First-principles data

LAK on r2SCAN geometries predicts that Ge-doped β-Ga2O3 (C2/m, 2.5% of Ga sites substituted, 9.5×10²⁰ cm⁻³) (ordered array of neutral impurities, 4 nearest-neighbor O, pure host's r2SCAN lattice, local symmetry Cs, spin-orbit coupling neglected) (remark: the same calculation in HSE06 missed its lab check; another form is close in energy, and other methods may prefer it) has a calculated bandgap shift upon doping, measured between the host-like band edges of -0.069 eV. DFT (r2SCAN) predicts that tin-doped 4H-SiC (P6_3mc) with [Sn_Si] = 3.8×10²⁰ cm⁻³ (0.781% of that sublattice) (periodic supercell, dopant charge state q = 0, h site next to 4 C, undoped r2SCAN cell parameters, site point group 3m, SOC not included) (remark: the same calculation in HSE06 missed its lab check; another form is close in energy, and other methods may prefer it) has a calculated bandgap shift upon doping, measured between the host-like band edges of 0.000 eV. DFT (r2SCAN) predicts that Ga-doped SiGe (F-43m, 6.25% of Si sites substituted, 1.5×10²¹ cm⁻³) (ordered alloy, periodic dopants in charge state q = 0, undoped lattice parameters from r2SCAN, w/o SOC) (remark: the same calculation in HSE06 missed its lab check) has a calculated bandgap shift upon doping, measured between the host-like band edges of -0.080 eV. LAK on r2SCAN geometries gives β-Ga2O3:Cl (C2/m) with [Cl] = 3.2×10²¹ cm⁻³ (5.56% of the O sites) (periodic array of neutral dopants, site beside 3 Ga (1 of them tetrahedral), at the undoped r2SCAN lattice, no spin-orbit coupling) (remark: the same calculation in HSE06 missed its lab check) a calculated bandgap shift upon doping, measured between the host-like band edges of 0.009 eV. DFT (r2SCAN) gives hexagonal SiC (4H, P6₃mc) with 1.3×10²¹ Al atoms/cm³ occupying 2.78% of the Si positions (periodic supercell, dopant charge state q = 0, h site next to 4 C, undoped r2SCAN cell parameters, site point group 3m, SOC not included) (remark: the same calculation in HSE06 missed its lab check; another form is close in energy, and other methods may prefer it) a calculated bandgap shift upon doping, measured between the host-like band edges of -0.036 eV. DFT (r2SCAN) gives Bi-doped InAs (F-43m, 5.6×10²⁰ cm⁻³, 3.12% of As sites substituted) (ordered doping with neutral centers, lattice parameters constrained to undoped r2SCAN+rVV10 values, excluding spin-orbit coupling) (remark: the same calculation in HSE06 missed its lab check) a calculated bandgap shift upon doping, measured between the host-like band edges of -0.043 eV. LAK on r2SCAN geometries gives SiGe (F-43m) with Bi on 3.12% of the Ge sites (7.3×10²⁰ cm⁻³) (ordered alloy, periodic array of neutral dopants, at the undoped r2SCAN lattice, no spin-orbit coupling) (remark: the same calculation in HSE06 missed its lab check) a calculated bandgap shift upon doping, measured between the host-like band edges of -0.063 eV. TASK on r2SCAN geometries gives GaAs (F-43m) with Be on 3.12% of the Ga sites (6.9×10²⁰ cm⁻³) (periodic array of neutral dopants, at the undoped r2SCAN lattice, no spin-orbit coupling) (remark: the same calculation in HSE06 missed its lab check) a calculated bandgap shift upon doping, measured between the host-like band edges of 0.020 eV. TASK on r2SCAN geometries gives Si:Al (Fd-3m, 3.12 at.% substitutional, N_Al = 1.5×10²¹ cm⁻³) (neutral dopants on a regular lattice, r2SCAN cell of the dopant-free crystal, SOC off) (remark: the same calculation in HSE06 missed its lab check) a calculated bandgap shift upon doping, measured between the host-like band edges of -0.106 eV. HSE06 on r2SCAN geometries gives cubic SiC (3C, F-43m) with 3.12% of the silicon atoms replaced by boron (1.5×10²¹ cm⁻³) (neutral dopants on a regular lattice, r2SCAN cell of the dopant-free crystal, SOC off) (remark: this method missed its lab check) a calculated bandgap shift upon doping, measured between the host-like band edges of -0.058 eV. HSE06 on r2SCAN geometries gives Hf-doped β-Ga2O3 (C2/m, 2.5% of Ga sites substituted, 9.5×10²⁰ cm⁻³) (neutral dopant in a periodic supercell, site coordinated by 6 O, undoped r2SCAN lattice parameters, without SOC) (remark: this method missed its lab check) a calculated bandgap shift upon doping, measured between the host-like band edges of -0.031 eV. TASK on r2SCAN geometries predicts that heavily doped Ge (Fd-3m) with As substituting for 0.463% of the host atoms (2.0×10²⁰ cm⁻³) (non-SOC calculation, ordered array of neutral impurities, host at its undoped r2SCAN lattice constants, conduction band edge defined at L) (remark: the same calculation in HSE06 missed its lab check; the band edge that is followed isn't the host's outermost in this method) has a calculated bandgap shift upon doping, measured between the host-like band edges of -0.019 eV. TASK on r2SCAN geometries predicts that Mg-doped GaAs (F-43m, 8.1×10²⁰ cm⁻³, 3.7% of Ga sites substituted) (neutral dopants on a regular lattice, r2SCAN cell of the dopant-free crystal, SOC off) (remark: the same calculation in HSE06 missed its lab check) has a calculated bandgap shift upon doping, measured between the host-like band edges of -0.003 eV. HSE06 on r2SCAN geometries gives antimony-doped 4H-SiC (P6_3mc) with [Sb_Si] = 7.6×10²⁰ cm⁻³ (1.56% of that sublattice) (periodic supercell, dopant charge state q = 0, h site next to 4 C, undoped r2SCAN cell parameters, site point group 3m, SOC not included) (remark: this method missed its lab check; another form is close in energy, and other methods may prefer it) a calculated bandgap shift upon doping, measured between the host-like band edges of -0.047 eV. TASK on r2SCAN geometries gives ZnO (P63mc) at a doping level of 2.6×10²¹ cm⁻³ (6.25% substitution of Zn by Zr) (neutral dopants on a regular lattice, r2SCAN cell of the dopant-free crystal, SOC off) (remark: the same calculation in HSE06 missed its lab check) a calculated bandgap shift upon doping, measured between the host-like band edges of -0.325 eV. HSE06 on r2SCAN geometries gives rhombohedral InGaZnO4 (R3m) with Al substituting for 11.1% of the In (1.4×10²¹ dopants per cm³) (ordered uncharged dopants in a crystal with separate gallium and zinc layers, r2SCAN-optimized lattice of the undoped material, spin-orbit effects ignored) (remark: this method missed its lab check) a calculated bandgap shift upon doping, measured between the host-like band edges of -0.005 eV.